compound & case & theory & transition-state energy relative to the gas-phase reactant [eV] \\
\hline
elementary step MoOCl4* → MoOCl3* + Cl* on Si-covered Mo(110) with 10.7 preadsorbed Si atoms per nm² & 1.12 nm² cell & RPBE//rev-vdW-DF2 & -1.04 \\